DFT results

transition-state theory on rev-vdW-DF2//r²SCAN+rVV10 gives the reaction O-[C10H23Si]* + Ru(EtCp)2 → O-Ru(EtCp)* + [C10H23Si]EtCp (Ru(EtCp)2 = bis(ethylcyclopentadienyl)ruthenium) at a full inhibitor layer of (dimethylamino)dimethyl(octyl)silane (bound by SiMe2(nOct)(NMe2) + H* → SiC10H23* + C2H7N; 0.7 per nm²) on SiOCH model surface of methylated a-SiO2 (2.8 Si-CH3/nm², 1.4 OH/nm²) (1.45 nm² cell, gas at 10 Pa) (remark: not checked against measurements; a higher saddle may lie on the way; from a constrained structure, not a true saddle; one patch of a glass that a learned potential made; the slab may have a lower form; with estimated vibrations) a log10 of the surface reaction rate constant relative to the adsorbed state, k in s⁻¹, T = 250 °C of -19.6.
transition-state theory on optB88-vdW//r²SCAN+rVV10 predicts that the reaction O-H* + HfCp(OMe)3 → O-Hf(OMe)3* + CpH (HfCp(OMe)3 = (cyclopentadienyl)trimethoxohafnium) on β-Si3N4(0001) with 6.0 OH and 6.0 NH per nm² (1.50 nm² cell, gas at 10 Pa) (remark: r2SCAN+rVV10 missed its lab check on sticking probabilities; a higher saddle may lie on the way; the slab has a lower form; with estimated vibrations) has a log10 of the surface reaction rate constant relative to the adsorbed state, k in s⁻¹, T = 250 °C of 4.1.